According to r²SCAN, MoW2N3 (R32) has a lattice constant a of 4.950 Å and a lattice parameter c of 8.607 Å.